Simulation summary

## orthorhombic Ba(NO₃)Cl (Pnma, no. 62)
r²SCAN results
conduction-band effective mass: 3.30 m0